First-principles data

Within r2SCAN meta-GGA, Rb₄O₁₅ (P1) is found to have a ΔE_f of -0.47 eV per atom. LaCoPH (P4/nmm) was studied in r2SCAN meta-GGA (remark: the magnetic order is undecided), where its magnetic moment per atom equals 0.16 μB per atom. Within r2SCAN+U, MnCrTcO₆ (P4₂nm) is found to have a ΔE_f of -1.94 eV per atom. ScRhAl (P6̄2m) was studied in r2SCAN meta-GGA, where its density equals 5.71 g/cm³, its ΔE vs. competing phases equals 70 meV/atom, its cohesive energy (E_coh) equals 5.29 eV per atom and its density of states at the Fermi level equals 0.60 per eV per atom.